a-Ge–Te–Se (19 at.% Ge, 73 at.% Te and 8 at.% Se); r2SCAN with HSE06's shift (remark: a learned potential made the glass); index of refraction at 1550 nm 4.098
a-Ge–As–Te (32 at.% Ge, 32 at.% As and 36 at.% Te); r2SCAN with HSE06's shift (remark: a learned potential made the glass); index of refraction at 1550 nm 4.581
a-Si–Se (38 at.% Si and 62 at.% Se); r2SCAN with HSE06's shift (remark: a learned potential made the glass); index of refraction at 1550 nm 2.162
a-Ge–Si–Te–Se (20 at.% Ge, 30 at.% Si, 19 at.% Te and 31 at.% Se); r2SCAN with HSE06's shift (remark: a learned potential made the glass); index of refraction at 1550 nm 3.019
amorphous As28Ge21S30Te21; r2SCAN with HSE06's shift (remark: a learned potential made the glass); index of refraction at 1550 nm 3.108
a-Ge–P–Te–S (14 at.% Ge, 9 at.% P, 50 at.% Te and 27 at.% S); r2SCAN with HSE06's shift (remark: a learned potential made the glass); index of refraction at 1550 nm 3.411
a-Ge–Si–S (39 at.% Ge, 10 at.% Si and 51 at.% S); r2SCAN with HSE06's shift (remark: a learned potential made the glass); index of refraction at 1550 nm 2.957
amorphous Sn7Te62S31; r2SCAN with HSE06's shift (remark: a learned potential made the glass); index of refraction at 1550 nm 4.232
amorphous Si18Ga9Ge6Se67; r2SCAN with HSE06's shift (remark: a learned potential made the glass); index of refraction at 1550 nm 2.260
a-Sn–As–Te (12 at.% Sn, 23 at.% As and 65 at.% Te); r2SCAN with HSE06's shift (remark: a learned potential made the glass); index of refraction at 1550 nm 4.839
a-Ge–Sb–Se (18 at.% Ge, 17 at.% Sb and 65 at.% Se); r2SCAN with HSE06's shift (remark: a learned potential made the glass); index of refraction at 1550 nm 2.723
amorphous Ge27As20Te53; r2SCAN with HSE06's shift (remark: a learned potential made the glass); index of refraction at 1550 nm 4.402
amorphous Ge43Se20Te20S17; r2SCAN with HSE06's shift (remark: a learned potential made the glass); index of refraction at 1550 nm 3.450
a-Si–Sb–Se (20 at.% Si, 6 at.% Sb and 74 at.% Se); r2SCAN with HSE06's shift (remark: a learned potential made the glass); index of refraction at 1550 nm 2.344
a-Ge–Si–Se (44 at.% Ge, 16 at.% Si and 40 at.% Se); r2SCAN with HSE06's shift (remark: a learned potential made the glass); index of refraction at 1550 nm 3.538
a-Ge–Sb–Te–Se (39 at.% Ge, 23 at.% Sb, 28 at.% Te and 10 at.% Se); r2SCAN with HSE06's shift (remark: a learned potential made the glass); index of refraction at 1550 nm 4.958
a-Ga–Ge–Sb–Te (28 at.% Ga, 14 at.% Ge, 15 at.% Sb and 43 at.% Te); r2SCAN with HSE06's shift (remark: a learned potential made the glass); index of refraction at 1550 nm 4.288
a-In–Sb–Se (11 at.% In, 33 at.% Sb and 56 at.% Se); r2SCAN with HSE06's shift (remark: a learned potential made the glass); index of refraction at 1550 nm 3.496
amorphous Ge30Ga9Te31Se30; r2SCAN with HSE06's shift (remark: a learned potential made the glass); index of refraction at 1550 nm 3.556
a-Si–S (33 at.% Si and 67 at.% S); r2SCAN with HSE06's shift (remark: a learned potential made the glass); index of refraction at 1550 nm 1.840
a-Ge–Sb–Te (5 at.% Ge, 26 at.% Sb and 69 at.% Te); r2SCAN with HSE06's shift (remark: a learned potential made the glass); index of refraction at 1550 nm 4.916
a-Ge–Te–S (31 at.% Ge, 29 at.% Te and 40 at.% S); r2SCAN with HSE06's shift (remark: a learned potential made the glass); index of refraction at 1550 nm 2.987
a-Ge–Se–S (16 at.% Ge, 70 at.% Se and 14 at.% S); r2SCAN with HSE06's shift (remark: a learned potential made the glass); index of refraction at 1550 nm 2.405
a-Ge–As–Te–Se (18 at.% Ge, 39 at.% As, 28 at.% Te and 15 at.% Se); r2SCAN with HSE06's shift (remark: a learned potential made the glass); index of refraction at 1550 nm 3.634
a-Ge–Sb–Te (12 at.% Ge, 19 at.% Sb and 69 at.% Te); r2SCAN with HSE06's shift (remark: a learned potential made the glass); index of refraction at 1550 nm 4.834
amorphous As14Te54S32; r2SCAN with HSE06's shift (remark: a learned potential made the glass); index of refraction at 1550 nm 4.165
a-Ge–Te–Se (16 at.% Ge, 9 at.% Te and 75 at.% Se); r2SCAN with HSE06's shift (remark: a learned potential made the glass); index of refraction at 1550 nm 2.704
a-Ga–Te–Se (26 at.% Ga, 65 at.% Te and 9 at.% Se); r2SCAN with HSE06's shift (remark: a learned potential made the glass); index of refraction at 1550 nm 3.888
a-Si–Se (37 at.% Si and 63 at.% Se); r2SCAN with HSE06's shift (remark: a learned potential made the glass); index of refraction at 1550 nm 2.210
a-In–Ge–Te (14 at.% In, 22 at.% Ge and 64 at.% Te); r2SCAN with HSE06's shift (remark: a learned potential made the glass); index of refraction at 1550 nm 4.270
a-Ge–Se–S (5 at.% Ge, 24 at.% Se and 71 at.% S); r2SCAN with HSE06's shift (remark: a learned potential made the glass); index of refraction at 1550 nm 2.134
a-Ge–Se (14 at.% Ge and 86 at.% Se); r2SCAN with HSE06's shift (remark: a learned potential made the glass); index of refraction at 1550 nm 2.527